Computed values

A surface Zr atom (bonded to 6 O, and to O of the adsorbate; 1.2 Å below the adsorbate-free surface's top heavy atom) beside intact adsorbed benzaldehyde on hydroxylated m-ZrO2(-111) at a bridging OH coverage of 4.5 nm⁻² (surface coverage 0.75 nm⁻²) was studied in HSE06 ΔSCF on r2SCAN+rVV10 geometries (remark: its lab check passed, but had no case like this; its calibration, in a metal, may not carry over; a bond of the surface opens; less sure for a transition metal in a compound), where its Zr 3d5/2 binding energy (referenced to the vacuum level of the adsorbate-free surface, calibrated to one measured line) equals 186.32 eV.